vacancy-compensated Er-doped Pca2₁ ZrO₂, Er on 6.25% of cation sites and vacancies on 1.56% of O sites, film constrained in plane to the (111) net of the polar phase, biaxially strained by 0%, own lowest-energy orientation, alloy modeled by one Zr₃₀Er₂O₆₃ SQS
functional: r²SCAN
remark: not checked against measurements
total energy difference with respect to the Pca2_1 ferroelectric film: 0.0 meV per formula unit

cross-layer C_TeV_Te complex in suspended monolayer 2H-MoTe₂
functional: dielectric-dependent range-separated hybrid r2SCAN
remark: such values missed their lab check
trap level E_t − E_v (+1/0): 0.18 eV
trap depth E_c − E_t (+1/0): 1.73 eV
(+1/0) charge transition level relative to the vacuum level: -5.22 eV
trap level E_t − E_v (0/-1): 1.38 eV
trap depth E_c − E_t (0/-1): 0.53 eV
(0/-1) charge transition level relative to the vacuum level: -4.02 eV

a-In–Ga–Zn–O with cation ratio In:Ga:Zn = 1:1:4, O atom (bonded to 2 In and 2 Zn; 2.34 Å from the defect) at interstitial H (charge -1; as H on metal; nearest metals In at 1.8 Å, In at 2.1 Å, Zn at 2.2 Å, Zn at 2.4 Å and Zn at 3.2 Å)
functional: HSE06 on r2SCAN geometries
remark: such values missed their lab check; a learned potential made the glass; usually not the lowest form at this charge; the sign means little, as η is near 1
¹⁷O quadrupole coupling constant (C_Q): -2.29 MHz

F⁻ attack on the Si-Si bond of Si(OH)₃-Si(OH)₃ in aqueous solution (silicon cluster model), 3 added explicit waters, c(etchant) = 1 mol/L, along the associative path
functional: LC-ωPBE-D3(BJ)/SMD//B3LYP-D4
remark: this method missed its lab check; the change with temperature is unreliable
lg(k/s⁻¹) per bond from Eyring theory at 80 °C and c(etchant) = 1 mol/L: -2.7

clean Ir(111), band of the Ir-C stretch of CH3 bonded to Al and Ir (one mode per cell) at the reacting site before the step Cl* + AlMe2* → AlMe2Cl (earlier: AlMe2Cl monomer dissociates at its bond to Cl), lateral cell size 1.0 nm²
functional: PBEsol
d_avg of the bonds involved in the stretching mode: 2.156 Å

bilayer of GaSe-type GaInS2 (S-In-Ga-S from the bottom) on SnSe2 midway between AbC AccA and AbC BaaB stacking, site order bottom to top, uppercase = anion, coherently strained layers
functional: LDA
remark: not checked against measurements
energy relative to AbC AccA stacking: 18.85 meV per unit cell
spacing of the atomic planes bounding the van der Waals gap: 3.038 Å
electrostatic potential difference (vacuum above minus vacuum below): 299.9 mV

diffusion of the pair of substitutional Mg and a vacancy on Si sites along the coincidence interface of tetragonal MoSi2(110) with Ti-terminated TiN(111), coincidence-site match of 4:9 surface cells, θ = 0.1°, TiN strain 0.9%, 0.6%
functional: r²SCAN
remark: this method missed its lab check; an idealized interface; may be too low, as the bulk's cell is small
ΔE_seg (reference: same defect in bulk MoSi₂, negative = segregation favored): -1.56 eV

aqueous cleavage of the Ti-N bond of Ti(OOH)(OH)2-NHTi(OH)3 (a cluster model of titanium nitride in peroxide) by H3PO4, 3 additional explicit waters, etchant concentration 1 mol/L, via initial coordination of the entering group to the metal
functional: ωB97M-V/SMD//B3LYP-D4
remark: this method missed its lab check; the metal has fewer neighbors than in many solids, so may react far more easily than its film; the metal may hold too few waters; ωB97M-V's barriers on metals are below measured ones; forms with a further bridge, which can be much lower, were left out
effective activation Gibbs energy at 25 °C (maximum rise above the lowest preceding minimum, reactants included): 31.2 kJ mol⁻¹
lg(k/s⁻¹) per bond from Eyring theory at 25 °C and c(etchant) = 1 mol/L: 7.3

zinc-blende BAs, As-on-B antisite adjacent to As-site C, C3v-symmetric defect, net charge -1
functional: PBEsol at r2SCAN's lattice
remark: the cell may be too small; may depend on the cell's size and k-points
mean separation of the defect's carbon atom from 3 neighbouring boron atoms: 1.644 Å

reaction RhCp(CO)2* → Rh(cyclo[CCHCHCHCH])(CO)2* + H* on Rh(211) precovered with 7.9 O per nm², simulation cell of 1.78 nm² in the surface plane
functional: harmonic transition-state theory on rev-vdW-DF2
remark: this method missed its lab check on clean surfaces' barriers; the layer rearranges into a higher form than its reference, and a lower one may exist; may be too fast, as any rise to the separated fragments isn't counted
log10 of the reactive sticking probability at 300 °C, assuming no blocking by the layer: 0.0

initially bare Si0.5Ge0.5(100), with buckled dimers (p(2×2)), after adsorbing 0.8 O per nm², 1.23 nm² cell
functional: r2SCAN+rVV10
remark: a rebuilt layer, which a real surface needn't reach; one random arrangement of the alloy; this method missed its lab check on level shifts
highest occupied state of the slab's upper half relative to the vacuum level: -5.30 eV
LUMO level of the upper half of the slab relative to vacuum: -4.62 eV

a free-standing (101) film of 6 cation layers cut from tetragonal (P42/nmc) HfO2, indexed on a 3.6 × 3.6 × 5.2 Å cell, with 2 H2O taken up on each face, doped with 2 Y for Hf and 1 O vacancy per 45 Å² cell, dopants in the outermost cation layer at the face with the lower vacuum level before doping
functional: r2SCAN+rVV10
remark: not checked against measurements; includes the doped film's leaving its phase
avg. effective CN of Y: 6.65
mean Y bond distance: 2.303 Å
average atoms-in-molecules (AIM) charge on yttrium: 2.26 e
nearest-neighbor Y–Y distance: 3.56 Å
d_min(Y–V_O): 2.04 Å
average change in host bond vectors far from the dopant sites: 0.22 Å

non-crystalline In₂O₃, O atom (bonded to 4 In at 2.09 to 2.21 Å), non-defective cell, melt-quench realization 5
functional: HSE06 on r2SCAN geometries
remark: such values missed their lab check; a learned potential made the glass
¹⁷O quadrupole coupling constant (C_Q): 1.75 MHz

gaseous InHMeCl, name: chlorohydrido(methyl)indium
functional: binary-encounter-Bethe (BEB) theory on G0W0 levels//ωB97X-D3(BJ)
remark: not checked against measurements
total EI cross section (100 eV): 11.1 Å²
total EI cross section (200 eV): 8.88 Å²
total EI cross section (500 eV): 5.30 Å²
total EI cross section (1000 eV): 3.25 Å²

nitrogen on the oxygen site near the interface of a-Al₂O₃ on a-InGaZn₄O₇, z = 1.0 Å into a-InGaZn₄O₇ (z = 0 at interface 1), bonding neighbors: 1 Al, 2 Ga, 1 Zn
functional: HSE06
remark: one site in one model; a metastable level; a nearby site is lower; a lower state of another sort isn't counted; includes a wider rearrangement of the stack; not converged with the cell's size; an unsure charge correction; this method missed its lab check; includes rebonding
vertical CTL (+4 → +5) referenced to the VBM of a-InGaZn₄O₇: -0.32 eV
Franck-Condon shift in the final state of the +4 → +5 charge transition: 1.52 eV
offset ΔQ of the potential energy minima in the configuration coordinate diagram, +5/+4: 5.8 amu^½ Å

α-cristobalite SiO₂(101) surface with 4.9 single silanol groups per nm², band of the O-H stretch of hydrogen-bonded OH bonded to Hf and Si (one mode per cell) at the reacting site before the step O-HfCl3* + MeNH2 → O-HfCl2(NHMe)* + HCl (earlier: HfCl4 binds at O-H and loses Cl as HCl), lateral cell size 1.6 nm²
functional: rev-vdW-DF2
remark: such values missed their lab check in r2SCAN+rVV10
wave number (harmonic): 3392 cm⁻¹

ScAl₃ (#221), randomly distributed Nb_Sc substitutional defects, c = 12.0/100 per lattice site, or 48% relative to Sc sites only
functional: r2SCAN on PBEsol geometries
electronic density of states at the Fermi energy, N(E_F): 0.41 states/(eV atom)

a-In–Ga–Zn–O with cation ratio In:Ga:Zn = 1:2:1, O atom (bonded to 2 Ga and 1 Zn; 2.55 Å from the defect) at an O vacancy holding two H (charge 0; as two H on metals; the missing O was bonded to 2 Ga and 1 Zn; nearest metals Zn at 1.7 Å, Ga at 1.9 Å, Ga at 2.1 Å, Ga at 3.1 Å and Zn at 3.3 Å)
functional: r²SCAN
remark: such values missed their lab check; a learned potential made the glass
¹⁷O quadrupole coupling constant (C_Q): 6.08 MHz
asymmetry η_Q of the quadrupole coupling tensor: 0.30

ZB GaAs, Ga-site Sn adjacent to an As vacancy, charge +1, spin 1/2, about Cs symmetry, nucleus: Sn with 3 As at 2.71 to 2.73 Å, part of the defect, 3.32 Å from the atom with the most spin
functional: HSE06
remark: this charge is never the stable one; the isotropic part lacks core polarization
smallest-magnitude principal value of the ¹¹⁹Sn hyperfine tensor: -2496 MHz
intermediate-magnitude principal value of the ¹¹⁹Sn hyperfine tensor: -2593 MHz
largest-magnitude principal value of the ¹¹⁹Sn hyperfine tensor: -2690 MHz

Zr–O bond cleavage by F⁻ in the zirconium silicate cluster model ZrF₃-OSi(OH)₃ in aqueous solution, 3 additional explicit waters, etchant concentration 1 mol/L, via initial coordination of the entering group to the metal
functional: PBE0-D3(BJ)/SMD//B3LYP-D4
remark: this method missed its lab check; includes the metal's uptake of water; the metal may hold too few waters; forms with a further bridge, which can be much lower, were left out
relative Gibbs energy of the pre-reactive complex (25 °C, separated reactants as zero): -74.5 kJ mol⁻¹
relative Gibbs energy of TS1 (Zr-F formation, 25 °C, separated reactants taken as zero): -37.4 kJ mol⁻¹
relative Gibbs energy of intermediate 1 (bond intact, new group other than H2O on the metal center, 25 °C, separated reactants = 0): -94.1 kJ mol⁻¹
ΔG(separated reactants → TS2) at 25 °C with 2 H transfers in TS2: -58.2 kJ mol⁻¹
ΔG(IM2) relative to isolated reactants (bond unbroken, new metal-bound group other than H₂O, T = 25 °C): -68.6 kJ mol⁻¹
product-complex free energy at 25 °C, referenced to the free reactants: -74.2 kJ mol⁻¹

hydroxyl-covered (0001) face of alpha-Al₂O₃ bearing 15.3 bridged OH groups per square nanometre, C atom (in a molecule with no bond to the surface; bonded to 3 C) of intact adsorbed benzaldehyde, at a coverage of 0.73/nm²
functional: r2SCAN on r2SCAN+rVV10 geometries
remark: less sure, as electrons probably drifted into a level that the hole pulls down
C Bader charge (core-hole state, incl. hole charge): -1.24 e
core-hole-induced increase in the adsorbate's Bader electron count (overestimates CT): 0.14

gas-phase dissociative ionization e⁻ + GeH2(NMe2)2 → GeH2(NMe2) + NMe2⁺ (rearranged) + 2 e⁻
functional: CCSD(T)//ωB97X-D3(BJ)
remark: not checked against measurements
E_th (thermochemical, 0 K): 8.84 eV

wurtzite Al0.75Sc0.25N with Hf on 6.25% of the cation sites and compensating vacancies on 2.08% of the cation sites, (0001) film at -3% biaxial strain, one quasi-random Al32Sc12Hf3N48 cell, uniform polarization reversal through the layered hexagonal structure
functional: r²SCAN
remark: not checked against measurements
ferroelectric switching barrier: 395.6 meV per formula unit
energy difference between the reversed and initial states at fixed dopant positions: 9.8 meV per formula unit
half of the polarisation reversal 2P_s along the c-axis: 119.8 μC/cm2

monoclinic HfO₂, Hf-site Nb adjacent to the H interstitial, net spin moment: 1 μB for charge +1, 0 μB for charge 0, metastable defect configuration for charge +1
functional: HSE06
generalized coordinate change ΔQ, charge states +1/0: 4.72 amu^½ Å
largest atom displacement on changing charge state, +1/0: 1.13 Å